Computed values

The neutral point defect N<sub>P</sub> (site 2 of 2) in orthorhombic In<sub>4</sub>NP<sub>3</sub> [Pmm2] (supercell of 32 atoms) was studied in N12, where its calculated occupied-unoccupied gap equals 0.000 eV.
Sb substituting for S (next to 1 In, 2 Mg and 1 Sc) in MgScInS4 [Imma] (1 in 16) was studied in HSE06, where its calculated occupied-unoccupied gap equals 0.000 eV.
Within HSE06, rhombohedral Ca<sub>3</sub>CoMnO<sub>6</sub> [R-3c] is found to have a calculated occupied-unoccupied gap of 3.374 eV and a largest on-site spin moment of 2.894 Bohr magnetons.
The neutral point defect Sn<sub>Li</sub> in rhombohedral LiSnAs [R-3m] (supercell of 24 atoms) was studied in HSE06, where its calculated occupied-unoccupied gap equals 0.000 eV.
Within HSE06, the point defect Sm<sub>Gd</sub> (9-fold site) in X1-Gd<sub>2</sub>SiO<sub>5</sub> (1/8 substitution) is found to have a calculated occupied-unoccupied gap of 4.130 eV, a total spin magnetic moment of the cell of 54 Bohr magnetons and a largest on-site spin moment of 6.886 Bohr magnetons.
Within r²SCAN, the point defect Ti<sub>Sc</sub> in cubic ScRhZn<sub>4</sub> [F-43m] (1/4 substitution) is found to have a calculated occupied-unoccupied gap of 0.000 eV.
The neutral point defect Vac<sub>Sb</sub> in tetragonal Rb<sub>2</sub>CaMgSb<sub>2</sub> [P-4m2] (supercell of 24 atoms) was studied in PBEsol, where its calculated occupied-unoccupied gap equals 0.000 eV.
Within vdW-DF3-opt2, the neutral point defect P<sub>As</sub> (site 1 of 4) in monoclinic In<sub>2</sub>GaPAs<sub>2</sub> [Pm] (supercell of 24 atoms) is found to have a calculated occupied-unoccupied gap of 0.017 eV.
Within PBEsol, the point defect Se<sub>As</sub> (site 2 of 3) in orthorhombic In<sub>3</sub>As<sub>2</sub>Sb [Pmm2] (with 12.5% selenium) is found to have a calculated occupied-unoccupied gap of 0.000 eV.
Within TM, Co substituting for Al in MgAl2O4 [Cmcm] (1 in 20) is found to have a calculated occupied-unoccupied gap of 0.576 eV.
Within HSE06, a Cu substitutional on Ni (Cu_{Ni}) in 2H-BaNiO₃ (1 in 6) is found to have a calculated occupied-unoccupied gap of 1.112 eV, a total spin magnetic moment of the cell of 1 Bohr magnetons and a largest on-site spin moment of 0.406 Bohr magnetons.
Within r2SCAN-L, the point defect Na<sub>Ge</sub> in chalcopyrite ZnGeAs<sub>2</sub> (with 12.5% sodium) is found to have a calculated occupied-unoccupied gap of 0.000 eV.